DFT results

harmonic transition-state theory on RPBE//rev-vdW-DF2 predicts that the reaction SiH4* → SiH3* + H* on Co/Si-terminated CoSi(100) precovered with 3.2 Me-amd per nm² (1.56 nm² cell, Me-amd: N,N'-dimethylacetamidinate) (remark: it may split as it lands; the layer has a lower arrangement that the search missed; the reactant is unbound in this method, so this means little) has a log10 of the rate constant of the forward reaction in s⁻¹ at 200 °C of 8.8, a log10 of the rate constant of the forward reaction in s⁻¹ at 300 °C of 9.6 and a log10 of the rate constant of the forward reaction in s⁻¹ at 400 °C of 10.2.

harmonic transition-state theory on optB88-vdW//rev-vdW-DF2 predicts that the reaction SiH$_3$N(CH$_3$)$_2$* → SiH$_2$N(CH$_3$)$_2$* + H* on Si-terminated tetragonal WSi$_2$(112) precovered with 4.0 N(CH$_3$)$_2$ per nm² (1.24 nm² cell) (remark: the same calculation in rev-vdW-DF2 missed its lab check on clean surfaces' barriers; may be too fast, as any rise to the separated fragments isn't counted) has a log10 of the rate constant of the forward reaction in s⁻¹ at 200 °C of -2.8, a log10 of the rate constant of the forward reaction in s⁻¹ at 300 °C of -0.3, a log10 of the rate constant of the forward reaction in s⁻¹ at 400 °C of 1.4 and a log10 of the reactive sticking probability at 300 °C, assuming no blocking by the layer of -12.5.

harmonic transition-state theory on r²SCAN+rVV10//rev-vdW-DF2 gives the reaction Co(acac)3* + H* → Co(acac)2* + Hacac* on Co/Si-terminated CoSi2(110) (Hacac: acetylacetone (enol), acac: acetylacetonate) (remark: the same calculation in rev-vdW-DF2 missed its lab check on barriers; only an estimate, as no saddle converged) a log₁₀(k$_1$/s⁻¹), forward step, per site with θ = 1 for each adsorbed reactant, T = 200 °C of 3.3, a log₁₀(k$_1$/s⁻¹), forward step, per site with θ = 1 for each adsorbed reactant, T = 300 °C of 5.1, a log₁₀(k$_1$/s⁻¹), forward step, per site with θ = 1 for each adsorbed reactant, T = 400 °C of 6.4 and a log10(k$_{rev}$/s⁻¹) at 300 °C, per site at unit coverages of -6.9.

harmonic transition-state theory on optB88-vdW//rev-vdW-DF2 gives the surface step Rh(acac)(CO)$_2$* → Rh(acac)(CO)* + CO* on Zn-precovered Rh(111) (15.9 Zn/nm²) (1.57 nm² cell, acac: acetylacetonate) (remark: the same calculation in rev-vdW-DF2 missed its lab check on clean surfaces' barriers; may be too fast, as any rise to the separated fragments isn't counted) a log10 of the rate constant of the forward reaction in s⁻¹ at 200 °C of 4.8, a log10 of the rate constant of the forward reaction in s⁻¹ at 300 °C of 6.3, a log10 of the rate constant of the forward reaction in s⁻¹ at 400 °C of 7.3 and a log10 of the reactive sticking coefficient at 300 °C of -2.3.

harmonic transition-state theory on optB88-vdW//rev-vdW-DF2 predicts that the reaction TiCpCl3* + SiH3* → TiCpCl2* + SiH3Cl* on Si/Ti-terminated C54-TiSi2(131) (axes a < b < c) (remark: the same calculation in rev-vdW-DF2 missed its lab check on barriers; a much lower path may exist) has a log₁₀(k$_1$/s⁻¹), forward step, per site with θ = 1 for each adsorbed reactant, T = 200 °C of -7.8, a log₁₀(k$_1$/s⁻¹), forward step, per site with θ = 1 for each adsorbed reactant, T = 300 °C of -4.3, a log₁₀(k$_1$/s⁻¹), forward step, per site with θ = 1 for each adsorbed reactant, T = 400 °C of -1.8 and a log10(k$_{rev}$/s⁻¹) at 300 °C, per site at unit coverages of -7.9.

harmonic transition-state theory on r²SCAN+rVV10//rev-vdW-DF2 gives the dissociation of adsorbed HCOOH into adsorbed COOH and H on Cl-precovered Ru(0001) (5.9 Cl atoms per nm²) (1.02 nm² cell) (remark: the same calculation in rev-vdW-DF2 missed its lab check on clean surfaces' barriers) a log10 of the rate constant of the forward reaction in s⁻¹ at 200 °C of 4.8, a log10 of the rate constant of the forward reaction in s⁻¹ at 300 °C of 6.1, a log10 of the rate constant of the forward reaction in s⁻¹ at 400 °C of 7.0 and a log10(k$_{rev}$/s⁻¹) at 300 °C, per site at unit coverages of 3.0.

harmonic transition-state theory on optB88-vdW//rev-vdW-DF2 predicts that CH$_3$CHCH(a) → CH$_2$CHCH(a) + H(a) on the Al-terminated (10$\bar{1}$1) face of Ni$_2$Al$_3$ (remark: the same calculation in rev-vdW-DF2 missed its lab check on barriers) has a log10 of the rate constant of the forward reaction in s⁻¹ at 200 °C of 2.3, a log10 of the rate constant of the forward reaction in s⁻¹ at 300 °C of 4.2, a log10 of the rate constant of the forward reaction in s⁻¹ at 400 °C of 5.5 and a log10(k$_{rev}$/s⁻¹) at 300 °C, per site at unit coverages of 0.2.

harmonic transition-state theory on r²SCAN+rVV10//rev-vdW-DF2 gives MoOCl$_3$* dissociation to MoOCl$_2$* + Cl* over Si-precovered, Si-terminated Mo$_3$Si(110) (17.7 adatoms/nm²) (1.35 nm² cell) (remark: the same calculation in rev-vdW-DF2 missed its lab check on clean surfaces' barriers; the surface itself rearranges; an adsorbed state may be short-lived; the layer rearranges into a higher form than its reference, and a lower one may exist; the search may have missed a lower arrangement of the layer; only an estimate, as no saddle converged) a log10 of the rate constant of the forward reaction in s⁻¹ at 200 °C of 13.0, a log10 of the rate constant of the forward reaction in s⁻¹ at 300 °C of 13.0 and a log10 of the rate constant of the forward reaction in s⁻¹ at 400 °C of 12.9.

harmonic transition-state theory on optB88-vdW//rev-vdW-DF2 gives the reaction CH4* → CH3* + H* on Al-terminated γ-TiAl(110) precovered with 10.2 CH3 per nm² (1.37 nm² cell) (remark: the same calculation in rev-vdW-DF2 missed its lab check on clean surfaces' barriers; the surface itself rearranges; the layer rearranges into a lower form than its reference; the layer has a lower arrangement that the search missed; counts from the reactant's rearranged layer; may include a further rebuilding of the surface) a log10 of the rate constant of the forward reaction in s⁻¹ at 200 °C of -14.2, a log10 of the rate constant of the forward reaction in s⁻¹ at 300 °C of -10.1 and a log10 of the rate constant of the forward reaction in s⁻¹ at 400 °C of -7.3.

harmonic transition-state theory on optB88-vdW//rev-vdW-DF2 predicts that AlH(CH$_3$)(ads) → AlH(ads) + CH$_3$(ads) on Al/Cu-terminated θ CuAl$_2$(101) (remark: the same calculation in rev-vdW-DF2 missed its lab check on barriers) has a log10 of the rate constant of the forward reaction in s⁻¹ at 200 °C of 4.4, a log10 of the rate constant of the forward reaction in s⁻¹ at 300 °C of 5.8, a log10 of the rate constant of the forward reaction in s⁻¹ at 400 °C of 6.8 and a log10(k$_{rev}$/s⁻¹) at 300 °C, per site at unit coverages of 8.1.

harmonic transition-state theory on RPBE//rev-vdW-DF2 gives the reaction SiH3CH3* → SiH2CH3* + H* on Si-terminated TaSi2(10-12) precovered with 11.8 Si per nm² (1.53 nm² cell) (remark: the reactant is unbound in this method, so this means little) a log10 of the rate constant of the forward reaction in s⁻¹ at 200 °C of 7.0, a log10 of the rate constant of the forward reaction in s⁻¹ at 300 °C of 7.9 and a log10 of the rate constant of the forward reaction in s⁻¹ at 400 °C of 8.5.

harmonic transition-state theory on RPBE//rev-vdW-DF2 predicts that the reaction COOH* → CO2* + H* on Al-terminated NiAl(100) has a log10 of the rate constant of the forward reaction in s⁻¹ at 200 °C of 4.0, a log10 of the rate constant of the forward reaction in s⁻¹ at 300 °C of 5.5, a log10 of the rate constant of the forward reaction in s⁻¹ at 400 °C of 6.6 and a log10(k$_{rev}$/s⁻¹) at 300 °C, per site at unit coverages of -2.4.

harmonic transition-state theory on r²SCAN+rVV10//rev-vdW-DF2 predicts that the reaction MoHCp2* → MoH(Cp)* + (Cp)* on Mo/N-terminated β-Mo2N(001) (remark: the same calculation in rev-vdW-DF2 missed its lab check on barriers; an adsorbate's ring lies on the surface, and has nearly left its metal; no saddle, as the path falls straight to the products) has a log10 of the rate constant of the forward reaction in s⁻¹ at 200 °C of 12.6, a log10 of the rate constant of the forward reaction in s⁻¹ at 300 °C of 12.6 and a log10 of the rate constant of the forward reaction in s⁻¹ at 400 °C of 12.7.

harmonic transition-state theory on RPBE//rev-vdW-DF2 gives the reaction Al(N(CH$_3$)$_2$)3Br* → Al(N(CH$_3$)$_2$)2Br* + N(CH$_3$)$_2$* on Al-terminated D023-ZrAl$_3$(110) a log10 of the rate constant of the forward reaction in s⁻¹ at 200 °C of 9.5, a log10 of the rate constant of the forward reaction in s⁻¹ at 300 °C of 10.0, a log10 of the rate constant of the forward reaction in s⁻¹ at 400 °C of 10.4 and a log10(k$_{rev}$/s⁻¹) at 300 °C, per site at unit coverages of -3.3.

harmonic transition-state theory on r²SCAN+rVV10//rev-vdW-DF2 gives the reaction Mo(CO)6* + O* → Mo(CO)5* + CO2* on Mo(111) (remark: the same calculation in rev-vdW-DF2 missed its lab check on barriers; a lower minimum lies just before the saddle) a log₁₀(k$_1$/s⁻¹), forward step, per site with θ = 1 for each adsorbed reactant, T = 200 °C of -0.5.

harmonic transition-state theory on optB88-vdW//rev-vdW-DF2 predicts that the reaction CH3N* → CH3* + N* on Mo/Si-terminated tetragonal MoSi2(110) (remark: the same calculation in rev-vdW-DF2 missed its lab check on barriers) has a log10 of the rate constant of the forward reaction in s⁻¹ at 200 °C of -2.8, a log10 of the rate constant of the forward reaction in s⁻¹ at 300 °C of -0.1, a log10 of the rate constant of the forward reaction in s⁻¹ at 400 °C of 1.8 and a log10(k$_{rev}$/s⁻¹) at 300 °C, per site at unit coverages of -0.4.

harmonic transition-state theory on rev-vdW-DF2 predicts that Si$_2$H$_6$* → SiH$_3$SiH$_2$* + H* on the Si-terminated MnP-type RhSi(011) surface (b < a < c setting) with 12.6 Si nm⁻² preadsorbed (1.58 nm² cell) (remark: this method missed its lab check on clean surfaces' barriers; the search may have missed a lower arrangement of the layer) has a log10 of the rate constant of the forward reaction in s⁻¹ at 200 °C of 8.6, a log10 of the rate constant of the forward reaction in s⁻¹ at 300 °C of 9.1, a log10 of the rate constant of the forward reaction in s⁻¹ at 400 °C of 9.4, a log10(k$_{rev}$/s⁻¹) at 300 °C, per site at unit coverages of 3.1 and a log10 of the reactive sticking coefficient at 300 °C of -2.3.

harmonic transition-state theory on RPBE//rev-vdW-DF2 predicts that 1,5-cyclooctadiene* → cyclo[CH$_2$CH$_2$CHCHCH$_2$CHCHCH]* + H* over Ir(100) (cod: 1,5-cyclooctadiene) has a log10 of the rate constant of the forward reaction in s⁻¹ at 200 °C of 8.6, a log10 of the rate constant of the forward reaction in s⁻¹ at 300 °C of 9.3, a log10 of the rate constant of the forward reaction in s⁻¹ at 400 °C of 9.8, a log10(k$_{rev}$/s⁻¹) at 300 °C, per site at unit coverages of 3.7 and a log10 of the reactive sticking coefficient at 300 °C of -2.4.

harmonic transition-state theory on optB88-vdW//rev-vdW-DF2 gives the reaction Si2Cl6* → 2 SiCl3* on Ni/Si-terminated NiSi(111) precovered with 5.2 Cl per nm² (1.16 nm² cell) (remark: the same calculation in rev-vdW-DF2 missed its lab check on clean surfaces' barriers; the search may have missed a lower arrangement of the layer; only an estimate, as no saddle converged; may be too fast, as any rise to the separated fragments isn't counted) a log10 of the rate constant of the forward reaction in s⁻¹ at 200 °C of -16.8, a log10 of the rate constant of the forward reaction in s⁻¹ at 300 °C of -11.9, a log10 of the rate constant of the forward reaction in s⁻¹ at 400 °C of -8.4 and a log10 of the reactive sticking probability at 300 °C, assuming no blocking by the layer of -23.3.

harmonic transition-state theory on r²SCAN+rVV10//rev-vdW-DF2 gives the reaction AlCpCl* → Al(Cp)* + Cl* on Al/Cu-terminated η2-CuAl(001) (axes b < c < a) (remark: the same calculation in rev-vdW-DF2 missed its lab check on barriers) a log10 of the rate constant of the forward reaction in s⁻¹ at 200 °C of 8.6, a log10 of the rate constant of the forward reaction in s⁻¹ at 300 °C of 9.3, a log10 of the rate constant of the forward reaction in s⁻¹ at 400 °C of 9.8 and a log10(k$_{rev}$/s⁻¹) at 300 °C, per site at unit coverages of 11.4.

harmonic transition-state theory on rev-vdW-DF2 gives *TiI4 + *SiI3 → *TiI3 + *SiI4 on the mixed Si/Ti-terminated Ti5Si3(0001) surface (remark: this method missed its lab check on barriers; the program warned about an electronic state; the barrier may be far too high, as the path may not begin at the reactant's lowest pose) a log₁₀(k$_1$/s⁻¹), forward step, per site with θ = 1 for each adsorbed reactant, T = 200 °C of -22.8, a log₁₀(k$_1$/s⁻¹), forward step, per site with θ = 1 for each adsorbed reactant, T = 300 °C of -16.6, a log₁₀(k$_1$/s⁻¹), forward step, per site with θ = 1 for each adsorbed reactant, T = 400 °C of -12.2 and a log10(k$_{rev}$/s⁻¹) at 300 °C, per site at unit coverages of -5.5.

harmonic transition-state theory on optB88-vdW//rev-vdW-DF2 gives the process Hf(NH$_3$)Br(a) → Hf(HBr)(NH$_2$)(a) at the Hf/N-terminated HfN(100) surface (remark: the same calculation in rev-vdW-DF2 missed its lab check on barriers; the path's real top is probably higher; only an estimate, as no saddle converged; a reactant or product has no intact minimum) a log10 of the rate constant of the forward reaction in s⁻¹ at 200 °C of -3.8, a log10 of the rate constant of the forward reaction in s⁻¹ at 300 °C of -0.9 and a log10 of the rate constant of the forward reaction in s⁻¹ at 400 °C of 1.1.

harmonic transition-state theory on r²SCAN+rVV10//rev-vdW-DF2 predicts that *Al(CH3)2 + *RuCl2(CO)3 → *Al(CH3)2Cl + *RuCl(CO)3 on the mixed Al/Ru-terminated RuAl(110) surface (remark: the same calculation in rev-vdW-DF2 missed its lab check on barriers; the saddle is only one stage's, and another may be higher; the barrier may be too low, as DFT didn't follow the whole path; the barrier may be far too high, as the path may not begin at the reactant's lowest pose; DFT didn't follow the whole path; the slab's lower magnetic state isn't used) has a log₁₀(k$_1$/s⁻¹), forward step, per site with θ = 1 for each adsorbed reactant, T = 200 °C of -14.9, a log₁₀(k$_1$/s⁻¹), forward step, per site with θ = 1 for each adsorbed reactant, T = 300 °C of -10.4, a log₁₀(k$_1$/s⁻¹), forward step, per site with θ = 1 for each adsorbed reactant, T = 400 °C of -7.2 and a log10(k$_{rev}$/s⁻¹) at 300 °C, per site at unit coverages of -16.0.

harmonic transition-state theory on RPBE//rev-vdW-DF2 predicts that SiCl$_3$CH$_3$* dissociation into CH$_3$* and SiCl$_3$* on Co(0001) (remark: the path may rise further; only an estimate, as no saddle converged; further bonds break past the saddle; the reactant is unbound in this method, so this means little) has a log10 of the rate constant of the forward reaction in s⁻¹ at 200 °C of -6.8, a log10 of the rate constant of the forward reaction in s⁻¹ at 300 °C of -3.6 and a log10 of the rate constant of the forward reaction in s⁻¹ at 400 °C of -1.4.